DFT results

ordered Hf<sub>0.5</sub>Zr<sub>0.5</sub>O<sub>2</sub> (Pc), Y-for-Zr substitution, spin state with total moment 1 μB for defect charge 0 and 0 μB for defect charge -1 by r²SCAN (remark: the same atoms are lower as another defect; such values missed their lab check) -> effective phonon energy ħΩ in charge state 0, along the 0/-1 configuration coordinate 21 meV, relaxation energy in charge state -1, from the equilibrium geometry of charge state 0 0.87 eV, mean number of phonons emitted (Huang–Rhys factor) on relaxing in charge state -1 from the charge 0 geometry 23, effective phonon energy ħΩ in charge state -1, along the 0/-1 configuration coordinate 30 meV, emission FWHM at 0 K for electron capture in charge state 0 0.52 eV
zincite (ZnO), As-for-O substitution, spin state with total moment 1 μB for defect charge +4 and 0 μB for defect charge +3 by r²SCAN (remark: it has rearranged away from the named sites; one charge is never the lowest (negative U); the same atoms are lower as another defect; an unsure charge correction; one charge would lose its carrier to a band; such values missed their lab check) -> effective phonon energy ħΩ in charge state +4, along the +4/+3 configuration coordinate 18 meV, relaxation energy in charge state +3, from the equilibrium geometry of charge state +4 0.85 eV, mean number of phonons emitted (Huang–Rhys factor) on relaxing in charge state +3 from the charge +4 geometry 33, effective phonon energy ħΩ in charge state +3, along the +4/+3 configuration coordinate 22 meV, emission FWHM at 0 K for electron capture in charge state +4 0.39 eV
zinc-blende GaAs (F-43m), Be on Ga's site next to a vacancy of As, net spin 1 μB at charge +1 and 0 μB at charge 0, in a metastable form at charge +1 and 0 by r²SCAN (remark: one charge is never the lowest (negative U); one vibration describes it poorly; one charge would lose its carrier to a band; such values missed their lab check) -> effective phonon energy ħΩ in charge state +1, along the +1/0 configuration coordinate 9 meV, mean number of phonons emitted (Huang–Rhys factor) on relaxing in charge state 0 from the charge +1 geometry 54, effective phonon energy ħΩ in charge state 0, along the +1/0 configuration coordinate 13 meV, emission FWHM at 0 K for electron capture in charge state +1 0.14 eV
cubic CdTe, Cd vacancy, spin state with total moment 0 μB for defect charge 0 and 1 μB for defect charge -1 by DD-r2SCAN (remark: one charge is never the lowest (negative U); one vibration describes it poorly; such values missed their lab check) -> effective phonon energy ħΩ in charge state 0, along the 0/-1 configuration coordinate 16 meV, mean number of phonons emitted (Huang–Rhys factor) on relaxing in charge state -1 from the charge 0 geometry 110, effective phonon energy ħΩ in charge state -1, along the 0/-1 configuration coordinate 14 meV
w-AlN, complex formed by the H interstitial and a Zn-for-Al substitution, spin state with total moment 1 μB for defect charge +1 and 0 μB for defect charge 0 by r²SCAN (remark: one charge would lose its carrier to a band; such values missed their lab check) -> effective phonon energy ħΩ in charge state +1, along the +1/0 configuration coordinate 36 meV, relaxation energy in charge state 0, from the equilibrium geometry of charge state +1 0.40 eV, mean number of phonons emitted (Huang–Rhys factor) on relaxing in charge state 0 from the charge +1 geometry 6.2, effective phonon energy ħΩ in charge state 0, along the +1/0 configuration coordinate 44 meV, emission FWHM at 0 K for electron capture in charge state +1 0.43 eV